First-principles data

## an extra Ru atom in amorphous Y2Si2O7, charge 0, mean over cells' lowest sites
DD-PBE0 on r2SCAN geometries results
remark: not checked against measurements; a learned potential made the glass
solution energy with a gas-phase Ru atom as reference: -1.55 eV

## Mo_i in amorphous Al$_2$O$_3$, total charge +2, E$_F$ halfway between the band edges, sample mean over cells with the metal at each cell's lowest-energy site
DD-PBE0 on r2SCAN geometries results
remark: not checked against measurements; a learned potential made the glass; the glass settled further in some cells; this method may prefer other sites
solution energy with a gas-phase Mo atom as reference: -3.67 eV

## single In atom inserted into an amorphous SiCN:H network with 39 at.% H, total charge +3, E$_F$ halfway between the band edges, sample mean over cells with the metal at each cell's lowest-energy site
DD-PBE0 on r2SCAN geometries results
remark: not checked against measurements; the glass is a bond-switching model
solution energy with a gas-phase In atom as reference: 3.91 eV

## TiAlN$_2$ (No. 141), interstitial tin atom, chemically ordered alloy
RPBE on r2SCAN geometries results
remark: not checked against measurements; a lower, disordered structure isn't counted; it pushes an atom of Al off its site
impurity formation energy of Sn with μ_Sn = E$_{bulk}$(Sn): 13.58 eV

## Al interstitial in amorphous SiBCN with an H content of 8%, total charge +1, E$_F$ halfway between the band edges, sample mean over cells with the metal at each cell's lowest-energy site
HSE06 on r2SCAN geometries results
remark: not checked against measurements; the glass is a bond-switching model; the guest binds to a flaw of the glass in some cells; the glass settled further in some cells
solution energy with a gas-phase Al atom as reference: -5.73 eV

## WSi$_2$ (No. 139), nickel on the silicon site, rich limits from the elemental reference phases or the onset of spontaneous vacancy formation, neglecting secondary compound phases
optB86b-vdW on r2SCAN geometries results
remark: not checked against measurements; may not be converged with the cell's size
Ni impurity formation energy in the W-rich limit, referenced to bulk Ni: 0.55 eV
Ni impurity formation energy in the Si-rich limit, referenced to bulk Ni: 1.01 eV

## Ru_i in amorphous Zn$_2$SiO$_4$, total charge +1, E$_F$ halfway between the band edges, sample mean over cells with the metal at each cell's lowest-energy site
HSE06 on r2SCAN geometries results
remark: not checked against measurements; a learned potential made the glass
solution energy with a gas-phase Ru atom as reference: -3.62 eV

## MoP (No. 187), bound H–vacancy pair, with the vacancy on the Mo site,, H neighboring 2 Mo, incl. Mo vacancy formation, μ_H from H$_2$(g), μ_Mo from pure Mo
r2SCAN+rVV10 on rescaled r2SCAN geometries results
remark: not checked against measurements
solution energy without ZPE correction: 2.38 eV
zero-point-corrected dissolution energy (zero-point term from r²SCAN): 2.43 eV

## ZrC (No. 225), interstitial ruthenium atom
PBEsol on r2SCAN geometries results
remark: not checked against measurements
impurity formation energy of Ru with μ_Ru = E$_{bulk}$(Ru): 7.69 eV

## single Tl atom inserted into an amorphous SiCN:H network with 39 at.% H, total charge +1, E$_F$ halfway between the band edges, sample mean over cells with the metal at each cell's lowest-energy site
r2SCAN+rVV10 on r2SCAN geometries results
remark: not checked against measurements; the glass is a bond-switching model; the glass settled further in some cells
E$_{sol}$ vs. bulk Tl: 0.98 eV
solution energy with a gas-phase Tl atom as reference: -1.37 eV

## an extra Ir atom in hydrogenated amorphous silicon carbonitride (SiCN:H) with 39% H, charge -1, Fermi level at mid-gap, mean over cells' lowest sites
HSE06 on r2SCAN geometries results
remark: not checked against measurements; the glass is a bond-switching model
solution energy with a gas-phase Ir atom as reference: -4.51 eV

## TiAl (No. 123), bound S–vacancy pair, with the vacancy on the Al site,, 8 Ti and 4 Al around the S atom, energy to form the vacancy counted, S$_2$ gas as the S source, removed Al placed in a pure Al reservoir
r2SCAN+rVV10 on rescaled r2SCAN geometries results
remark: not checked against measurements; run without spin, though r2SCAN would give the crystal moments
solution energy without ZPE correction: -0.55 eV
zero-point-corrected dissolution energy (zero-point term from r²SCAN): -0.55 eV

## Ti$_5$Si$_3$ (No. 193), aluminum on the titanium site, lowest-energy inequivalent site, rich limits bounded by the elemental phases or spontaneous vacancy formation, competing compounds not considered
RPBE on r2SCAN geometries results
remark: not checked against measurements
Al impurity formation energy in the Ti-rich limit, referenced to bulk Al: 1.16 eV
Al impurity formation energy in the Si-rich limit, referenced to bulk Al: -0.04 eV

## Al_i in amorphous Al$_3$O$_3$N, total charge +3, E$_F$ halfway between the band edges, sample mean over cells with the metal at each cell's lowest-energy site
PBEsol on r2SCAN geometries results
remark: not checked against measurements; a learned potential made the glass; the glass settled further in some cells
E$_{sol}$ vs. bulk Al: -0.82 eV
solution energy with a gas-phase Al atom as reference: -4.63 eV

## C$_{96}$H$_{54}$ model of a-C:H at 36 at% H, one Ar atom, at the minimum-energy site of one simulation cell, centre 2.4 Å from the closest atom of the guest-free glass, closest contact Ar···H = 2.55 Å
r2SCAN+rVV10 results
remark: not checked against measurements; the glass is a bond-switching model
E$_{sol}$ (vs. free gas, < 0 if bound): -0.05 eV
ZPE correction to the solution energy: 0.02 eV

## a-SiO_x with x = 1.5 (simulation cell: Si$_{44}$O$_{66}$), one H2 molecule, at the minimum-energy site of one simulation cell, centre 2.98 Å from the closest atom of the guest-free glass, closest contact H···O = 2.61 Å
r2SCAN on r2SCAN+rVV10 geometries results
remark: not checked against measurements; the glass is a bond-switching model
E$_{sol}$ (vs. free gas, < 0 if bound): -0.05 eV

## Ta (No. 229), substitutional nickel
optB86b-vdW on r2SCAN geometries results
remark: not checked against measurements
impurity formation energy of Ni with μ_Ni = E$_{bulk}$(Ni): 0.06 eV

## CuAl$_2$ (No. 140), sodium on the copper site, rich limits from the elemental reference phases or the onset of spontaneous vacancy formation, neglecting secondary compound phases
optB86b-vdW on r2SCAN geometries results
remark: not checked against measurements
Na impurity formation energy in the Cu-rich limit, referenced to bulk Na: 2.77 eV
Na impurity formation energy in the Al-rich limit, referenced to bulk Na: 2.29 eV

## amorphous-phase Ta$_2$O$_5$, one Ar atom, at the minimum-energy site of one simulation cell, centre 2.51 Å from the closest atom of the guest-free glass, closest contact Ar···O = 2.74 Å
r2SCAN+rVV10 results
remark: not checked against measurements; a learned potential made the glass
E$_{sol}$ (vs. free gas, < 0 if bound): 0.23 eV
ZPE correction to the solution energy: 0.03 eV

## TiAl$_3$ (No. 139), bound N–vacancy pair, with the vacancy on the Ti site,, 4 Al and 1 Ti around the N atom, energy to form the vacancy counted, N$_2$ gas as the N source, removed Ti placed in a pure Ti reservoir
RPBE on rescaled r2SCAN geometries results
remark: not checked against measurements
solution energy without ZPE correction: 1.93 eV
zero-point-corrected dissolution energy (zero-point term from r²SCAN): 1.94 eV

## interstitial Pb in porous organosilicate glass (SiCOH) (methyl:Si ratio 2:3), in the 0 charge state, mean over the most stable site of each cell
PBEsol on r2SCAN geometries results
remark: not checked against measurements; the glass is a bond-switching model
E$_{sol}$ vs. bulk Pb: 2.50 eV
solution energy with a gas-phase Pb atom as reference: -0.85 eV

## RhAl (No. 221), bound B–vacancy pair, with the vacancy on the Al site,, B coordinated by 4 Rh and 1 Al, vacancy formation energy included, B referenced to α-rhombohedral boron and removed Al to elemental Al
r2SCAN+rVV10 on rescaled r2SCAN geometries results
remark: not checked against measurements
solution energy without ZPE correction: 3.24 eV

## a-SiO$_2$ after densification, one H2 molecule, at the minimum-energy site of one simulation cell, centre 2.76 Å from the closest atom of the guest-free glass, closest contact H···O = 2.47 Å
PBE0-D3(BJ) on r2SCAN+rVV10 geometries results
remark: not checked against measurements; the glass is a bond-switching model
E$_{sol}$ (vs. free gas, < 0 if bound): -0.11 eV

## BPSG dielectric containing three boron and two phosphorus atoms per 14 silicon atoms (represented by Si$_{28}$B$_6$P$_4$O$_{75}$), one Kr atom, at the minimum-energy site of one simulation cell, centre 3.02 Å from the closest atom of the guest-free glass, closest contact Kr···O = 3.15 Å
r2SCAN+rVV10 results
remark: not checked against measurements; the glass is a bond-switching model
E$_{sol}$ (vs. free gas, < 0 if bound): -0.23 eV
ZPE correction to the solution energy: 0.01 eV